Crystal  Space group  Functional  Remark  Energy of mixing from Pb2BO3Br and Ba2BO3Br in the P321 structure [meV/atom]
trigonal BaPbBO3Br  P3  HSE  doubtful: it includes the strain energy of another functional's geometry  -45.47